Computed values

Cs2Mg(SCN)4·2H2O (C2/c) was studied in r²SCAN with spin–orbit coupling, where its valence spin splitting equals 0.00 meV, its valence spin splitting coefficient α equals 0.00 eV Å, its conduction spin splitting equals 0.00 meV and its conduction spin splitting coefficient α equals 0.00 eV Å.